DFT results

HSE06 ΔSCF on r2SCAN+rVV10 geometries predicts that a surface Zr atom (bonded to 6 O, and to N of the adsorbate; 1.5 Å below the adsorbate-free surface's top heavy atom; one of 2 alike) beside the adsorbed product of the step O-H* + Hf(NMe2)4 → O-Hf(NMe2)3* + HNMe2 on hydroxylated monoclinic ZrO2(-111), with 4.5 bridging OH per nm² (coverage 0.75 per nm²) (remark: its lab check passed, but had no case like this; the product may have lower forms; less sure for a transition metal in a compound) has a zirconium 3d5/2 core-electron binding energy shift (ΔCEBE) from the same level in the substrate of -0.05 eV.
HSE06 ΔSCF on r2SCAN+rVV10 geometries gives a Zr atom (in Cl3Zr; bonded to 3 Cl, and to 4 N of the surface) of the adsorbed product of the step N-H* + ZrCl4 → N-ZrCl3* + HCl on NH2/NH-terminated β-Si3N4(0001) with 6.0 NH2 nm⁻² and 6.0 NH nm⁻² (adsorbed at a surface density of 0.67 × 10¹⁴ per cm²) (remark: not checked against measurements; the product may have lower forms; less sure, as electrons probably drifted into a level that the hole pulls down; less sure for a transition metal in a compound) a Zr 3d5/2 CLS relative to Zr coordinated to 4 Cl in an isolated ZrCl4 molecule of -3.92 eV.
r2SCAN ΔSCF on r2SCAN+rVV10 geometries predicts that a Zr atom (in C4H13N2Zr; bonded to H and 2 N, and to 2 O of the surface) of the adsorbed product of the step O-Zr(NMe2)3* → O-ZrH(NMe2)2* + MeN=CH2 (earlier: Zr(NMe2)4 binds at O-H and loses NMe2 as HNMe2) on α-cristobalite SiO2 (101) with silanol number α_OH = 4.9 nm⁻² (single silanols) (adsorbed at a surface density of 0.61 × 10¹⁴ per cm²) (remark: not checked against measurements; the product may have lower forms; less sure for a transition metal in a compound) has a core-level Zr 3d5/2 binding-energy shift (relative to Zr bonded to 4 N in gaseous Zr(NMe2)4) of 0.92 eV, an initial-state part of the Zr 3d5/2 shift (relative to Zr bonded to 4 N in gaseous Zr(NMe2)4) of 1.29 eV and a final-state (screening) part of the Zr 3d5/2 shift (relative to Zr bonded to 4 N in gaseous Zr(NMe2)4) of -0.37 eV.